Computed values

With HSE06 hybrid DFT, we obtain for Ti$_{8}$Co$_{5}$Ir$_{3}$ in #139 (remark: doubtful: it includes the strain energy of another functional's geometry) a ΔH$_{f}$ of -0.80 eV atom⁻¹.
Calculations on ScTa$_{3}$Nb$_{5}$ in #44 with HSE06 hybrid DFT yield a ΔH$_{f}$ of 0.09 eV atom⁻¹.
Calculations on Ti$_{6}$RuFe in #139 with DFT (PBEsol) yield a ΔH$_{f}$ of -0.27 eV atom⁻¹.
Calculations on Rh2InSn in I4/mmm with rev-vdW-DF2 (remark: doubtful: it includes the strain energy of another functional's geometry) yield a ΔH$_{f}$ of -0.37 eV atom⁻¹.